First-principles data

| Crystal | Space group | Method | Remark | Mixing energy relative to ZnGa2SnN4 and ZnIn2SnN4 in the Pmm2 structure [meV per atom] |
|---|---|---|---|---|
| monoclinic ZnInGaSnN4 | Pm, #6 | DFT-LDA | doubtful: it includes the strain energy of another functional's geometry | 5.911 |